Simulation summary

PdMgO₃ [P6₃22, No. 182] by SCAN+rVV10 => electron effective mass 1.57 electron masses
GdAlO₃ (gadolinium aluminate) [R3̄c, No. 167] by MACE-MPA-0 (machine-learned potential) => lowest optical phonon at the zone centre (negative if imaginary) 49.35 cm⁻¹
AlB2N3 [Imm2], at 4 GPa by PBEsol => lowest optical phonon at the zone centre (negative if imaginary) 349.0 cm⁻¹, mean lattice thermal conductivity at 300 K 170.7 W/(m K), mean lattice thermal conductivity at 300 K with a single isotope of each element 181.2 W/(m K)
HgNiYGe₂ [I4̄m2, No. 119] by r2SCAN+rVV10 => volume 18.3 Å³ per atom